Simulation summary

Compound; Symmetry; System; Functional; Volume per atom [A^3/atom]
Ca3Al3Si2TaO14; P321; -; DFT (r2SCAN); 11.9
LiCaN; Pnma; -; DFT-PBEsol; 14.0
ScCu4In; F-43m; +1.6% uniaxial strain along [001]; BLYP; 15.8
MgO2; Immm; -; PET-OMat-S (machine-learned potential); 9.8